According to r2SCAN+rVV10, monoclinic RhRu (space group C2/m) has a near-Fermi-level density of states (DOS, window half-width ≈ 0.2 eV) of 1.102 states/eV per atom and a mean magnitude of the group velocity on the Fermi surface of 4.277 10⁵ m/s.

According to DFT-LDA, hexagonal Ti3Se4(0001) (space group P63/m) (3.6 Å thick layer) has a near-Fermi-level density of states (DOS, window half-width ≈ 0.2 eV) of 0.878 states/eV per atom.

According to DFT (PBE), the (100) surface of Pt2Si (space group I4/mmm) (6.0 Å film) has a near-Fermi-level density of states (DOS, window half-width ≈ 0.2 eV) of 0.317 states/eV per atom.

According to r2SCAN meta-GGA, monoclinic Al5Cu3Rh2(010) (space group Cm) (8.2 Å thick layer) has a near-Fermi-level density of states (DOS, window half-width ≈ 0.2 eV) of 0.358 states/eV per atom.

According to r2SCAN meta-GGA, trigonal Nb2N3(10-10) (space group P-3m1) (7.8 Å thick layer) has a near-Fermi-level density of states (DOS, window half-width ≈ 0.2 eV) of 0.222 states/eV per atom.

At the DFT (PBE) level, a (001) film of IrCoSi2 (about 9 Å thick, with Pt for the outermost Ir) shows a near-Fermi-level density of states (DOS, window half-width ≈ 0.2 eV) of 0.438 states/eV per atom.

According to DFT (PBE), α-tungsten monoboride(110) (5.6 Å thick layer) has a near-Fermi-level density of states (DOS, window half-width ≈ 0.2 eV) of 0.479 states/eV per atom.

At the DFT (PBEsol) level, tetragonal CuIr(110) (space group P4/mmm) (7.5 Å thick layer) shows a near-Fermi-level density of states (DOS, window half-width ≈ 0.2 eV) of 1.676 states/eV per atom.

According to r2SCAN meta-GGA, the (110) surface of Mo (space group Im-3m) (6.7 Å film) has a near-Fermi-level density of states (DOS, window half-width ≈ 0.2 eV) of 0.910 states/eV per atom.

At the DFT-LDA level, a (100)-oriented film of Al4ZnPt (film thickness ~9 Å) shows a near-Fermi-level density of states (DOS, window half-width ≈ 0.2 eV) of 0.407 states/eV per atom.

At the r2SCAN meta-GGA level, the (100) surface of B19 WIr (space group Pmma) (11.1 Å film) shows a near-Fermi-level density of states (DOS, window half-width ≈ 0.2 eV) of 0.664 states/eV per atom.

According to r2SCAN+rVV10, orthorhombic AlCuAg(100) (space group Imm2) (6.0 Å thick layer) has a near-Fermi-level density of states (DOS, window half-width ≈ 0.2 eV) of 0.309 states/eV per atom.

At the r2SCAN meta-GGA level, orthorhombic PtTiSiGe(010) (space group Pmc21) (19.6 Å thick layer) shows a near-Fermi-level density of states (DOS, window half-width ≈ 0.2 eV) of 0.587 states/eV per atom.

At the r2SCAN meta-GGA level, C49 hafnium disilicide(001) (space group Cmcm) (3.6 Å thick layer) (remark: doubtful) shows a near-Fermi-level density of states (DOS, window half-width ≈ 0.2 eV) of 0.575 states/eV per atom.

According to r2SCAN meta-GGA, tetragonal MoWAl(100) (space group I4mm) (8.1 Å thick layer) has a near-Fermi-level density of states (DOS, window half-width ≈ 0.2 eV) of 0.740 states/eV per atom.

According to r2SCAN meta-GGA, orthorhombic RuAsN(100) (space group Pmn21) (4.2 Å thick layer) (remark: doubtful) has a near-Fermi-level density of states (DOS, window half-width ≈ 0.2 eV) of 0.228 states/eV per atom.